Simulation summary

## La2Pd6Sn in P-3m1, (10-10) surface, 9.9 Å film
r2SCAN results
remark: doubtful
density of states within about 0.2 eV of the Fermi level: 0.583 states/eV per atom

## PtTa2Se6 in C2/m
r2SCAN+D3(BJ) results
formation energy: -0.78 eV per atom